DFT results

HSE06@PBE gives SrGaSnH [P3m1] (+1.5% uniaxial strain along [0001]) a calculated smallest direct gap of 1.117 eV. PBE+D3(BJ) predicts that GaBP2 [R3m] (+3% biaxial strain in the (0001) plane) has a calculated smallest direct gap of 0.980 eV. DFT-PBEsol predicts that B2AsSb [R3m] (-0.75% uniaxial strain along [0001]) has a calculated smallest direct gap of 1.389 eV. SCAN predicts that Na2Te [Fm-3m] (+1.6% uniaxial strain along [110]) has a calculated smallest direct gap of 2.597 eV. DFT (LDA) gives half-Heusler ScNiBi a calculated smallest direct gap of 1.036 eV. PBE0@PBE gives rhombohedral GeTe a calculated smallest direct gap of 1.555 eV. HSE06@PBE gives zinc blende AlP (+2% uniaxial strain along [111], other dimensions held) a calculated smallest direct gap of 3.883 eV. Experiment gives unstrained AlP (F-43m) a smallest direct gap of 3.62 eV. DFT-PBE predicts that Ga2PAs [P3m1] (on the lattice of Al2PAs) has a calculated smallest direct gap of 0.715 eV. In the lab, GaP0.5As0.5 (alloy, F-43m) shows a smallest direct gap of 2.04 eV (polycrystal, 1e+17 carriers per cm³, 300 K, electroreflectance).